{"formula": "gaseous Mo(NHSiH2NHSiH2N(CH3)2)(N(CH3)2)3", "xc": "r2SCAN-D4//ωB97X-D3(BJ)", "E(triplet) − E(singlet) [kJ/mol]": 23.0}